compound; theory; remark; result
Ni62Si13Zr25 metallic glass; DFT (r2SCAN); "a learned potential made the glass; this method failed its lab check"; thermal conductivity (electron + phonon) at 600 K 9.20 W/m·K
Mo37W63 metallic glass; DFT (r2SCAN); "a learned potential made the glass; some cells are partly ordered; this method failed its lab check"; thermal conductivity (electron + phonon) at 600 K 13.1 W/m·K
Ta63Zr37 metallic glass; DFT (r2SCAN); "a learned potential made the glass; some cells are partly ordered; this method failed its lab check"; "thermal conductivity (electron + phonon) at 100 K 2.17 W/m·K; thermal conductivity (electron + phonon) at 150 K 3.09 W/m·K; thermal conductivity (electron + phonon) at 200 K 3.99 W/m·K; thermal conductivity (electron + phonon) at 250 K 4.88 W/m·K; thermal conductivity (electron + phonon) at 400 K 7.57 W/m·K; thermal conductivity (electron + phonon) at 500 K 9.38 W/m·K"
Cu20Nb15Ni20Ti15Zr30 metallic glass; DFT (r2SCAN); "a learned potential made the glass; this method failed its lab check"; "thermal conductivity (electron + phonon) at 100 K 1.98 W/m·K; thermal conductivity (electron + phonon) at 150 K 2.79 W/m·K; thermal conductivity (electron + phonon) at 200 K 3.56 W/m·K; thermal conductivity (electron + phonon) at 250 K 4.33 W/m·K; thermal conductivity (electron + phonon) at 400 K 6.63 W/m·K; thermal conductivity (electron + phonon) at 500 K 8.18 W/m·K"
Ca0.7Ti0.3 metallic glass; DFT (r2SCAN); "a learned potential made the glass; the alloy has partly unmixed; this method failed its lab check"; "thermal conductivity (electron + phonon) at 100 K 2.46 W/m·K; thermal conductivity (electron + phonon) at 150 K 3.52 W/m·K; thermal conductivity (electron + phonon) at 200 K 4.55 W/m·K; thermal conductivity (electron + phonon) at 250 K 5.56 W/m·K; thermal conductivity (electron + phonon) at 400 K 8.54 W/m·K; thermal conductivity (electron + phonon) at 500 K 10.5 W/m·K"
Ge21Mo79 metallic glass; DFT (r2SCAN); "a learned potential made the glass; some cells are partly ordered; this method failed its lab check"; "thermal conductivity (electron + phonon) at 100 K 2.27 W/m·K; thermal conductivity (electron + phonon) at 150 K 3.24 W/m·K; thermal conductivity (electron + phonon) at 200 K 4.15 W/m·K; thermal conductivity (electron + phonon) at 250 K 5.04 W/m·K; thermal conductivity (electron + phonon) at 400 K 7.72 W/m·K; thermal conductivity (electron + phonon) at 500 K 9.53 W/m·K"
Mo56Nb12Ni32 metallic glass; DFT (r2SCAN); "a learned potential made the glass; this method failed its lab check"; "thermal conductivity (electron + phonon) at 100 K 2.74 W/m·K; thermal conductivity (electron + phonon) at 150 K 3.92 W/m·K; thermal conductivity (electron + phonon) at 200 K 5.03 W/m·K; thermal conductivity (electron + phonon) at 250 K 6.13 W/m·K; thermal conductivity (electron + phonon) at 400 K 9.44 W/m·K; thermal conductivity (electron + phonon) at 500 K 11.7 W/m·K"
W76Zr24 metallic glass; DFT (r2SCAN); "a learned potential made the glass; some cells are partly ordered; this method failed its lab check"; "thermal conductivity (electron + phonon) at 100 K 2.11 W/m·K; thermal conductivity (electron + phonon) at 150 K 2.99 W/m·K; thermal conductivity (electron + phonon) at 200 K 3.85 W/m·K; thermal conductivity (electron + phonon) at 250 K 4.70 W/m·K; thermal conductivity (electron + phonon) at 400 K 7.27 W/m·K; thermal conductivity (electron + phonon) at 500 K 9.01 W/m·K"
a-Si56W44; DFT (r2SCAN); "a learned potential made the glass; this method failed its lab check"; thermal conductivity (electron + phonon) at 600 K 6.33 W/m·K
Si6Ta34Zr60 metallic glass; DFT (r2SCAN); "a learned potential made the glass; this method failed its lab check"; thermal conductivity (electron + phonon) at 600 K 10.4 W/m·K
Cu59Zr41 metallic glass; DFT (r2SCAN); "a learned potential made the glass; this method failed its lab check"; "thermal conductivity (electron + phonon) at 100 K 1.93 W/m·K; thermal conductivity (electron + phonon) at 150 K 2.72 W/m·K; thermal conductivity (electron + phonon) at 200 K 3.46 W/m·K; thermal conductivity (electron + phonon) at 250 K 4.21 W/m·K; thermal conductivity (electron + phonon) at 400 K 6.46 W/m·K; thermal conductivity (electron + phonon) at 500 K 7.98 W/m·K"
a-N29Ta71; DFT (r2SCAN); "a learned potential made the glass; some cells are partly ordered; this method failed its lab check"; "thermal conductivity (electron + phonon) at 100 K 1.54 W/m·K; thermal conductivity (electron + phonon) at 150 K 2.16 W/m·K; thermal conductivity (electron + phonon) at 200 K 2.77 W/m·K; thermal conductivity (electron + phonon) at 250 K 3.37 W/m·K; thermal conductivity (electron + phonon) at 400 K 5.21 W/m·K; thermal conductivity (electron + phonon) at 500 K 6.45 W/m·K"
a-N23Ta77; DFT (r2SCAN); "a learned potential made the glass; some cells are partly ordered; this method failed its lab check"; "thermal conductivity (electron + phonon) at 100 K 1.70 W/m·K; thermal conductivity (electron + phonon) at 150 K 2.39 W/m·K; thermal conductivity (electron + phonon) at 200 K 3.04 W/m·K; thermal conductivity (electron + phonon) at 250 K 3.69 W/m·K; thermal conductivity (electron + phonon) at 400 K 5.62 W/m·K; thermal conductivity (electron + phonon) at 500 K 6.90 W/m·K"
Al19Ni16W65 metallic glass; DFT (r2SCAN); "a learned potential made the glass; some cells are partly ordered; this method failed its lab check"; "thermal conductivity (electron + phonon) at 100 K 1.90 W/m·K; thermal conductivity (electron + phonon) at 150 K 2.71 W/m·K; thermal conductivity (electron + phonon) at 200 K 3.49 W/m·K; thermal conductivity (electron + phonon) at 250 K 4.26 W/m·K; thermal conductivity (electron + phonon) at 400 K 6.59 W/m·K; thermal conductivity (electron + phonon) at 500 K 8.17 W/m·K"
amorphous Ti39Al30W25Ta6; DFT (r2SCAN); "a learned potential made the glass; some cells are partly ordered; this method failed its lab check"; thermal conductivity (electron + phonon) at 600 K 8.42 W/m·K
Ti37Zr63 metallic glass; DFT (r2SCAN); "a learned potential made the glass; some cells are partly ordered; this method failed its lab check"; "thermal conductivity (electron + phonon) at 100 K 2.04 W/m·K; thermal conductivity (electron + phonon) at 150 K 2.87 W/m·K; thermal conductivity (electron + phonon) at 200 K 3.68 W/m·K; thermal conductivity (electron + phonon) at 250 K 4.49 W/m·K; thermal conductivity (electron + phonon) at 400 K 6.94 W/m·K; thermal conductivity (electron + phonon) at 500 K 8.62 W/m·K"
amorphous Ni50B38W12; DFT (r2SCAN); "a learned potential made the glass; this method failed its lab check"; "thermal conductivity (electron + phonon) at 100 K 1.86 W/m·K; thermal conductivity (electron + phonon) at 150 K 2.67 W/m·K; thermal conductivity (electron + phonon) at 200 K 3.44 W/m·K; thermal conductivity (electron + phonon) at 250 K 4.18 W/m·K; thermal conductivity (electron + phonon) at 400 K 6.35 W/m·K; thermal conductivity (electron + phonon) at 500 K 7.78 W/m·K"
Ni54P6Ta40 metallic glass; DFT (r2SCAN); "a learned potential made the glass; some cells are partly ordered; this method failed its lab check"; thermal conductivity (electron + phonon) at 600 K 9.25 W/m·K
Al29B12Ni50Si9 metallic glass; DFT (r2SCAN); "a learned potential made the glass; some cells are partly ordered; this method failed its lab check"; thermal conductivity (electron + phonon) at 600 K 9.30 W/m·K
B5Ni65Ta30 metallic glass; DFT (r2SCAN); "a learned potential made the glass; some cells are partly ordered; this method failed its lab check"; thermal conductivity (electron + phonon) at 600 K 9.52 W/m·K
Ti0.7B0.3 metallic glass; DFT (r2SCAN); "a learned potential made the glass; this method failed its lab check"; thermal conductivity (electron + phonon) at 600 K 7.89 W/m·K
amorphous Zr54Ni21Cu17Si8; DFT (r2SCAN); "a learned potential made the glass; this method failed its lab check"; thermal conductivity (electron + phonon) at 600 K 8.59 W/m·K
W38Zr62 metallic glass; DFT (r2SCAN); "a learned potential made the glass; this method failed its lab check"; "thermal conductivity (electron + phonon) at 100 K 2.17 W/m·K; thermal conductivity (electron + phonon) at 150 K 3.08 W/m·K; thermal conductivity (electron + phonon) at 200 K 3.97 W/m·K; thermal conductivity (electron + phonon) at 250 K 4.85 W/m·K; thermal conductivity (electron + phonon) at 400 K 7.50 W/m·K; thermal conductivity (electron + phonon) at 500 K 9.30 W/m·K"
Mo67Si33 metallic glass; DFT (r2SCAN); "a learned potential made the glass; some cells are partly ordered; this method failed its lab check"; "thermal conductivity (electron + phonon) at 100 K 2.03 W/m·K; thermal conductivity (electron + phonon) at 150 K 2.89 W/m·K; thermal conductivity (electron + phonon) at 200 K 3.70 W/m·K; thermal conductivity (electron + phonon) at 250 K 4.50 W/m·K; thermal conductivity (electron + phonon) at 400 K 6.88 W/m·K; thermal conductivity (electron + phonon) at 500 K 8.47 W/m·K"
Hf31Ni60Ta9 metallic glass; DFT (r2SCAN); "a learned potential made the glass; some cells are partly ordered; this method failed its lab check"; thermal conductivity (electron + phonon) at 600 K 8.97 W/m·K
Cu64Ti13Y23 metallic glass; DFT (r2SCAN); "a learned potential made the glass; this method failed its lab check"; "thermal conductivity (electron + phonon) at 100 K 1.98 W/m·K; thermal conductivity (electron + phonon) at 150 K 2.80 W/m·K; thermal conductivity (electron + phonon) at 200 K 3.59 W/m·K; thermal conductivity (electron + phonon) at 250 K 4.37 W/m·K; thermal conductivity (electron + phonon) at 400 K 6.68 W/m·K; thermal conductivity (electron + phonon) at 500 K 8.20 W/m·K"
a-Mo38N12Zr50; DFT (r2SCAN); "a learned potential made the glass; some cells are partly ordered; this method failed its lab check"; "thermal conductivity (electron + phonon) at 100 K 2.03 W/m·K; thermal conductivity (electron + phonon) at 150 K 2.89 W/m·K; thermal conductivity (electron + phonon) at 200 K 3.70 W/m·K; thermal conductivity (electron + phonon) at 250 K 4.50 W/m·K; thermal conductivity (electron + phonon) at 400 K 6.89 W/m·K; thermal conductivity (electron + phonon) at 500 K 8.51 W/m·K"
a-Cu14Ni45P23Si18; DFT (r2SCAN); "a learned potential made the glass; this method failed its lab check"; "thermal conductivity (electron + phonon) at 100 K 1.80 W/m·K; thermal conductivity (electron + phonon) at 150 K 2.55 W/m·K; thermal conductivity (electron + phonon) at 200 K 3.26 W/m·K; thermal conductivity (electron + phonon) at 250 K 3.95 W/m·K; thermal conductivity (electron + phonon) at 400 K 5.98 W/m·K; thermal conductivity (electron + phonon) at 500 K 7.33 W/m·K"
a-B40Mo44Ti10W6; DFT (r2SCAN); "a learned potential made the glass; this method failed its lab check"; thermal conductivity (electron + phonon) at 600 K 9.67 W/m·K
a-N10Ni55W9Zr26; DFT (r2SCAN); "a learned potential made the glass; this method failed its lab check"; thermal conductivity (electron + phonon) at 600 K 8.28 W/m·K
amorphous W50Mo31Si19; DFT (r2SCAN); "a learned potential made the glass; this method failed its lab check"; "thermal conductivity (electron + phonon) at 100 K 2.01 W/m·K; thermal conductivity (electron + phonon) at 150 K 2.86 W/m·K; thermal conductivity (electron + phonon) at 200 K 3.68 W/m·K; thermal conductivity (electron + phonon) at 250 K 4.48 W/m·K; thermal conductivity (electron + phonon) at 400 K 6.91 W/m·K; thermal conductivity (electron + phonon) at 500 K 8.55 W/m·K"
amorphous W56N39Si5; DFT (r2SCAN); "a learned potential made the glass; this method failed its lab check"; "thermal conductivity (electron + phonon) at 100 K 1.21 W/m·K; thermal conductivity (electron + phonon) at 150 K 1.69 W/m·K; thermal conductivity (electron + phonon) at 200 K 2.14 W/m·K; thermal conductivity (electron + phonon) at 250 K 2.60 W/m·K; thermal conductivity (electron + phonon) at 400 K 3.98 W/m·K; thermal conductivity (electron + phonon) at 500 K 4.93 W/m·K"